First-principles data

[r2SCAN meta-GGA] corundum-type Ga₂O₃, nitrogen on the oxygen site, q = +5, off-site relaxation to a geometry resembling N_i + neighboring vacancy: nitrogen–oxygen separation (2 closest O atoms neighbouring N or its initial position) = 1.27 Å, N–O stretching force constant for the 2 nearest O atoms among the neighbors of N and of its initial site = 36.5 eV/Å², nitrogen–gallium separation (2 closest Ga atoms neighbouring N or its initial position) = 2.82 Å, N–Ga stretching force constant for the 2 nearest Ga atoms among the neighbors of N and of its initial site = 0.4 eV/Å², N–Ga distance (3rd to 4th nearest Ga among the neighbors of N and of its initial site) = 3.23 Å, N–Ga stretching force constant for the 3rd to 4th nearest Ga among the neighbors of N and of its initial site = 0.5 eV/Å²
[r2SCAN meta-GGA] monoclinic HfO₂, nitrogen on the oxygen site, threefold O site, charge +4, 1 unpaired electron(s), N relaxed off-site into an interstitial-plus-vacancy-like configuration: nitrogen–oxygen separation (3rd closest O atom neighbouring N or its initial position) = 2.51 Å, N–O stretching force constant for the 3rd nearest O among the neighbors of N and of its initial site = 1.8 eV/Å², d(N–Hf) for the 2nd closest Hf neighboring N or its starting site = 2.51 Å, longitudinal force constant between N and the 2nd nearest of the Hf atoms neighboring it or its starting site = 1.1 eV/Å², nitrogen–hafnium separation (3rd closest Hf atom neighbouring N or its initial position) = 2.75 Å, N–Hf stretching force constant for the 3rd nearest Hf among the neighbors of N and of its initial site = 3.2 eV/Å²